DFT results

| formula | space group | system | theory | remark | result |
|---|---|---|---|---|---|
| Cr5Ge3 | I4/mcm | dilute B solute on Ge's site | r2SCAN meta-GGA | with a chemical potential of -0.03 eV for the replaced atom | solution energy referenced to the solute's elemental chemical potential 0.40 eV |
| TiTl2F6 | No. 164 | (0001) surface plane, top layer Tl, then 3 F | r2SCAN meta-GGA | - | surface energy 0.1 J/m^2 |
| IrErGe2 | No. 71 | (100) surface plane, top layer IrErGe2, then IrErGe2 | r2SCAN meta-GGA | - | surface energy 1.6 J/m^2 |
| beta-Ga2O3 | - | Ca_Ga-Li_i pair | HSE06 hybrid DFT | - | net spin magnetic moment ms at defect charge +1 1 μB; net spin magnetic moment ms at defect charge 0 0 μB |